Computed values

monoclinic HfO2(-111) hydroxylated to 2.3 bridged and 2.3 terminal OH groups/nm², surface O atom (bonded to H and Hf, and to Hf of the adsorbate; 0.1 Å above the adsorbate-free surface's top heavy atom) beside intact adsorbed HfF4, coverage 0.76 per nm² by PBEsol ΔSCF on r2SCAN+rVV10 geometries (remark: its lab check passed, but had no case like this) => core-level O 1s binding energy (from the vacuum level of the adsorbate-free surface, calibrated to one measured line) 537.00 eV, core-level O 1s binding-energy shift (relative to the substrate's own line) 1.65 eV
amorphous Al2O3 with 7.2 OH per nm², O atom (bonded to C and Hf; accepting an H bond from O; one of 2 alike) of intact adsorbed Hf(OMe)4, coverage 0.90 per nm² by PBEsol ΔSCF on r2SCAN+rVV10 geometries (remark: its lab check passed, but had no case like this; one small patch, and a learned potential made the glass; the surface is metastable, as it has a lower form; partly dissociated, with a bond stretched by over 18%; a bond of the surface opens) => core-level O 1s binding energy (from the vacuum level of the adsorbate-free surface, calibrated to one measured line) 535.92 eV, core-level O 1s binding-energy shift (relative to the substrate's own line) -0.13 eV
hydroxylated α-cristobalite SiO2(101) (single silanols, 4.9 OH/nm²), O atom (in C3H9OSi; bonded to C and Si; accepting an H bond from O) of the adsorbed product of the step O-SiMe3* + H2O2 → O-SiMe2(OMe)* + H2O (earlier: SiMe3(NMe2) binds at O-H and loses NMe2 as HNMe2), coverage 0.61 per nm² by PBEsol ΔSCF on r2SCAN+rVV10 geometries (remark: its lab check passed, but had no case like this; the product may have lower forms) => core-level O 1s binding energy (from the vacuum level of the adsorbate-free surface, calibrated to one measured line) 538.28 eV, core-level O 1s binding-energy shift (relative to the substrate's own line) 0.34 eV
bare Ru(0001), O atom (in CO; bonded to C) of reacted CoCp(CO)2 (split into C6H5CoO (on Ru) and CO (on Ru)), coverage 0.99 per nm² by RPBE ΔSCF on r2SCAN+rVV10 geometries (remark: its lab check passed, but had no case like this; other products may be lower) => core-level O 1s binding energy (from the Fermi level, calibrated to one measured line) 531.78 eV
bare amorphous InGaZnO4 substrate, surface O atom (bonded to Ga, Zn and In, and to Al of the adsorbate; 1.7 Å below the adsorbate-free surface's top heavy atom) beside intact adsorbed AlCl3, coverage 0.86 per nm² by PBEsol ΔSCF on r2SCAN+rVV10 geometries (remark: its lab check passed, but had no case like this; one small patch, and a learned potential made the glass) => core-level O 1s binding energy (from the vacuum level of the adsorbate-free surface, calibrated to one measured line) 536.87 eV, core-level O 1s binding-energy shift (relative to the substrate's own line) 0.78 eV
fluorinated m-ZrO2(001) with 7.5 bridging F/nm², surface O atom (bonded to 4 Zr; 2.5 Å below the surface's top heavy atom; one of 8 alike) by PBEsol ΔSCF on r2SCAN+rVV10 geometries (remark: its lab check passed, but had no case like this) => core-level O 1s binding energy (from the vacuum level, calibrated to one measured line) 536.59 eV, core-level O 1s binding-energy shift (relative to the substrate's own line) 0.38 eV
Mo(110) surface with a 1/2 ML (2×1) oxygen overlayer in threefold sites, surface O atom (bonded to 2 Mo, and to Si of the adsorbate; 0.5 Å above the adsorbate-free surface's top heavy atom) beside reacted Si(OEt)4 (split into C6H15O3Si (on Mo and O) and C2H5O (on Mo)), coverage 0.89 per nm² by RPBE ΔSCF on r2SCAN+rVV10 geometries (remark: its lab check passed, but had no case like this; other products may be lower) => core-level O 1s binding energy (from the Fermi level, calibrated to one measured line) 531.20 eV
bare NiAl (110) substrate, O atom (bonded to S, and to Al and Ni of the surface) of intact adsorbed SO2, coverage 1.08 per nm² by r2SCAN ΔSCF on r2SCAN+rVV10 geometries (remark: its lab check passed, but had no case like this) => core-level O 1s binding energy (from the Fermi level, calibrated to one measured line) 530.91 eV
a-HfO2 between two TiN(001) contacts (5.2 extra O/nm²), O atom (bonded to 1 H at 0.97 Å, 1 Ti at 2.00 Å and 1 Hf at 2.39 Å; bonded to the added H; 2.1 Å into the amorphous HfO2 from the electrode's outer plane) at interstitial H (2.4 Å into the amorphous HfO2 from the electrode's outer plane) in a stack by PBEsol ΔSCF on r2SCAN geometries (remark: atoms' shifts narrowly missed their lab check; one small model of the interface; the stack has a lower, rebuilt form; the oxide's binding energies are probably too high) => core-level O 1s binding energy (from the Fermi level, calibrated to one measured line) 531.11 eV
bare β-Si3N4(0001), O atom (in O2; bonded to O, and to N of the surface) of reacted O3 (split into O (on Si) and O2 (on N and Si)), coverage 0.67 per nm² by HSE06 ΔSCF on r2SCAN+rVV10 geometries (remark: its lab check passed, but had no case like this; the surface is metastable, as it has a lower form; other products may be lower; less sure, as electrons probably drifted into a level that the hole pulls down) => core-level O 1s binding energy (from the vacuum level of the adsorbate-free surface, calibrated to one measured line) 539.15 eV